First-principles data

formula & symmetry & theory & remark & mixing enthalpy with respect to C2 HfTiGe2Si2 and C2 ZrTiGe2Si2 [meV/atom] \\
\hline
Ti2ZrHfGe4Si4 & C2 & RPBE & doubtful: it includes the strain energy of another functional's geometry & -0.103 \\